Q: What does r2SCAN+D3(BJ) give for tetragonal Pd-Sn compound Pd₅Sn₇ (I4mm)?
A: The DOS within ~0.4 eV of E_F is 0.350 states/eV per atom.

Q: What does HSE06 hybrid DFT give for a Sc(Ca) center in monoclinic Ba-Ca-La-Rh compound BaCaLa₂Rh (P2/m) (substitution level 1/6)?
A: The DOS within ~0.4 eV of E_F is 0.788 states/eV per atom.

Q: What does DFT (PBEsol) give for a neutral Sn(Ga) center in orthorhombic Y-Ga-Sn compound Y₅Ga₂Sn (Fmmm) (simulation box of 32 atoms) (remark: doubtful: it relaxed to a cell whose proportions differ from the given one's by over 8%)?
A: The DOS within ~0.4 eV of E_F is 1.070 states/eV per atom.

Q: What does DFT (PBEsol) give for trigonal Ca-Mg-Ag compound Ca₂MgAg₃ (P3̄m1)?
A: The DOS within ~0.4 eV of E_F is 0.514 states/eV per atom, the shear modulus (VRH average) is 13.63 GPa, the modulus of elasticity (Hill average) is 37.40 GPa, the c11 is 71.88 GPa, the c12 is 42.06 GPa and the c13 is 32.12 GPa.

Q: What does r2SCAN meta-GGA give for a Co(Fe) center in tetragonal Fe-Pt-Cu compound FePt₆Cu (P4/mmm) (substitution level 1/4)?
A: The DOS within ~0.4 eV of E_F is 0.785 states/eV per atom, the spin polarization near E_F is -5.87 %, the total spin moment per cell is 16.98 μ_B and the maximum site-projected spin moment is 3.559 μ_B.

Q: What does r2SCAN+SOC give for a neutral V(N) center (site 6 of 7) in monoclinic hafnium zirconium titanium nitride (Hf₂Zr₄TiN₇) (Cm) (simulation box of 42 atoms)?
A: The DOS within ~0.4 eV of E_F is 0.346 states/eV per atom.

Q: What does r2SCAN meta-GGA give for an Ir(Mo) center in hexagonal molybdenum gallium carbide (Mo₂Ga₂C) (P6₃/mmc) (substitution level 1/16)?
A: The DOS within ~0.4 eV of E_F is 0.390 states/eV per atom.

Q: What does SOGGA give for a Cu(Fe) center (site 3 of 3) in tetragonal Fe-Co-Ni compound Fe₄CoNi₁₁ (P4/mmm) (with 12.5% copper)?
A: The DOS within ~0.4 eV of E_F is 0.863 states/eV per atom, the spin polarization near E_F is -57.41 %, the total spin moment per cell is 36.95 μ_B and the maximum site-projected spin moment is 2.843 μ_B.

Q: What does HSEsol give for a P(N) center in tetragonal yttrium zirconium nitride (YZr₄N₄) (I4/m) (substitution level 1/16)?
A: The DOS within ~0.4 eV of E_F is 0.286 states/eV per atom.

Q: What does r2SCAN+D3(BJ) give for triclinic Ta₂Se₈ICl (P1)?
A: The DOS within ~0.4 eV of E_F is 0.379 states/eV per atom.

Task: estimate the TASK result for a neutral Se vacancy in NbSn2S4Se2 (C2/m) (27-atom cell).
Answer: DOS within ~0.4 eV of E_F 0.258 states/eV per atom

Q: What does HSE12s give for a neutral Ag(Pt) center in hexagonal La-Pt-Ag compound LaPt₂Ag₃ (P6/mmm) (simulation box of 36 atoms)?
A: The DOS within ~0.4 eV of E_F is 0.334 states/eV per atom.

Task: estimate the WC result for trigonal tantalum chromium carbide (Ta₄Cr₂C₃) (P3m1).
Answer: DOS within ~0.4 eV of E_F 0.437 states/eV per atom

Task: estimate the LAK result for cubic Au-In-Sn compound AuInSn (F4̄3m) (remark: doubtful).
Answer: DOS within ~0.4 eV of E_F 0.354 states/eV per atom

Q: What does vdW-DF3-opt2 give for orthorhombic titanium zinc oxide (Ti₃ZnO) (Cmcm)?
A: The DOS within ~0.4 eV of E_F is 0.750 states/eV per atom.

Task: estimate the WC result for an Au(Li) center in cubic lithium strontium tantalum oxide (Li₃SrTa₄O₁₂) (Im3̄) (substitution level 1/6).
Answer: DOS within ~0.4 eV of E_F 0.141 states/eV per atom